DFT results

TaWS2Se2 (space group P-6m2), substitutional bismuth on the selenium site, 1/8 substitution by r2SCAN+rVV10 (remark: doubtful: it includes the strain energy of another functional's geometry) → ΔE_sub 2.4 eV
ordered Hf0.75Zr0.25N (space group P4/mmm), substitutional tantalum on the zirconium site, 1/4 substitution by PBE → ΔE_sub 1.7 eV
BiSbSe2Te (space group R3m), substitutional bromine on the tellurium site, 1/7 substitution by PET-OMat-S+D3(BJ) (machine-learned potential) → ΔE_sub -0.5 eV
BaGa2H2 (space group P-3m1), substitutional fluorine on the hydrogen site, 1/12 substitution by SevenNet-0 (machine-learned potential) (remark: doubtful: it relaxed to a cell whose proportions differ from the given one's by over 8%) → ΔE_sub -3.8 eV